4H-silicon carbide, Pt_Si center, on the hexagonal site of Si, net spin 2 μB at charge 0 and 3 μB at charge -1
functional: DD-r2SCAN
remark: the spin is unsure
(0/1-) defect level above the top of the valence band: 1.81 eV
(0/1-) defect level below the bottom of the conduction band: 1.70 eV

YAG (YAG), Ti_Al center, on the 16a site with 6 O neighbours at a mean 1.92 Å
functional: r2SCAN with HSE06 band edges
remark: less sure for a partly filled d or f shell; the host's gap may be too narrow; this method missed its lab check
(1+/0) defect level above the top of the valence band: 4.52 eV
(1+/0) defect level below the bottom of the conduction band: 1.73 eV

selenium atom replacing tin in a free-standing 1T-SnSe₂ monolayer
functional: HSE06
remark: such values missed their lab check
(0/1-) defect level above the top of the valence band: 2.01 eV
(0/1-) defect level below the bottom of the conduction band: -0.49 eV
position of the 0/-1 defect transition level relative to E_vac: -4.56 eV

disilicon dinitride oxide (Cmc2₁), Tiᵢ center
functional: G₀W₀@r2SCAN + r2SCAN relaxation energies
remark: a lower state may be missing; less sure for a partly filled d or f shell; a charge may not be stable; an unsure finite-size correction; the carriers may be the host's own; the host's gap may be too narrow; the guest may have taken a host atom's site; not converged with the cell's size; not checked against measurements
(2-/3-) defect level above the top of the valence band: 7.12 eV

β-silicon nitride, Ag_Si center
functional: G₀W₀@r2SCAN + r2SCAN relaxation energies
remark: less sure for a partly filled d or f shell; an unsure finite-size correction; the host's gap may be too narrow; not converged with the cell's size; not checked against measurements
(2-/3-) defect level above the top of the valence band: 3.56 eV

ScAl7N8 (Cm), W on Al's site, an ordered alloy, on the 2a site with 4 N neighbours at a mean 1.91 Å
functional: DD-RSH-CAM
remark: spin-orbit coupling matters here, and is left out; less sure for a partly filled d or f shell
(3+/2+) defect level above the top of the valence band: 2.14 eV
(3+/2+) defect level below the bottom of the conduction band: 3.88 eV
(2+/1+) defect level above the top of the valence band: 2.87 eV
(2+/1+) defect level below the bottom of the conduction band: 3.14 eV
(1+/0) defect level above the top of the valence band: 4.22 eV
(1+/0) defect level below the bottom of the conduction band: 1.79 eV

cubic STO (Pm-3m), Crᵢ center
functional: DD-RSH-CAM
remark: a lower state may be missing; less sure for a partly filled d or f shell; this method missed its lab check
(4+/3+) defect level above the top of the valence band: 1.35 eV
(4+/3+) defect level below the bottom of the conduction band: 2.92 eV
(3+/2+) defect level above the top of the valence band: 1.84 eV
(3+/2+) defect level below the bottom of the conduction band: 2.43 eV

Sc_ad on free-standing ML h-BN
functional: r2SCAN+rVV10 with spin–orbit coupling
remark: the electrons may not be bound; such values missed their lab check
(0/1-) defect level above the top of the valence band: 4.91 eV
position of the 0/-1 defect transition level relative to E_vac: -1.13 eV